{"formula": "S_Te in free-standing monolayer 2H-WTe₂", "xc": "HSE06", "favored charge state with the Fermi energy at the gap centre [e]": 0.00, "unique stable charge state [e]": 0.00}
{"formula": "hydroxylated (101) face of α-cristobalite SiO₂ with 4.9 OH nm⁻² present as single silanols", "case": "band of the O-H stretch of weakly hydrogen-bonded OH bonded to Si (2 modes per cell) at the reacting site after the step Al-O-H* + HfCl4 → Al-O-HfCl3* + HCl (earlier: AlMe3 monomer binds at O-H and loses Me as CH4, then H2O replaces the grafted group's Me with OH, releasing CH4 (twice)), 1.6 nm² cell", "xc": "PBEsol", "remark": "such values missed their lab check in r2SCAN+rVV10; the product may have lower forms", "intensity-weighted mean harmonic frequency [cm-1]": 3544}
{"formula": "C-type Y₂O₃", "case": "hydrogen interstitial defect paired with the yttrium vacancy (Hᵢ–V(Y)), charge -1, spin 1/2, on the Y site with 6 O at a mean 2.28 Å, about C1 symmetry", "xc": "DD-PBE0 on HSE06 geometries", "remark": "this charge is never the stable one", "net unpaired spin on all hydrogen atoms combined [electrons]": 0.00, "net unpaired spin on all oxygen atoms combined [electrons]": 1.02, "net unpaired spin on all yttrium atoms combined [electrons]": -0.03}
{"formula": "gaseous InCl2(hfac)", "case": "name: dichloro(hexafluoroacetylacetonato)indium", "xc": "binary-encounter-Bethe (BEB) theory on Hartree-Fock orbitals with an ωB97M-V threshold", "remark": "not checked against measurements", "total ionization cross section at an incident electron energy of 12 eV [Å²]": 0.151, "total ionization cross section at an incident electron energy of 15 eV [Å²]": 1.37, "total ionization cross section at an incident electron energy of 20 eV [Å²]": 4.55, "total ionization cross section at an incident electron energy of 30 eV [Å²]": 11.3, "total ionization cross section at an incident electron energy of 50 eV [Å²]": 19.0, "total ionization cross section at an incident electron energy of 70 eV [Å²]": 22.0}